Computed values

compound & space group & theory & CBM effective mass [m₀] \\
\hline
Ca5As4P4 & C2/m & hybrid DFT (HSE06) & 0.44 \\
BeAg2SiTe4 & I-4 & DFT (PBEsol) & 0.25 \\